{"formula": "copper", "sg": "Fm-3m, #225", "case": "Zr_Cu–F_Cu defect pair, supercell of 108 sites, pair distance 2.05 Å, ideal sites 2.53 Å apart, 4 shared host neighbours", "xc": "RPBE on rescaled r2SCAN geometries", "remark": "the same calculation in r2SCAN missed its lab check on indium's pairs in Cu and Ag; the interaction reaches far, so further shells and periodic images may matter", "E_b (positive if bound) [eV]": 0.935}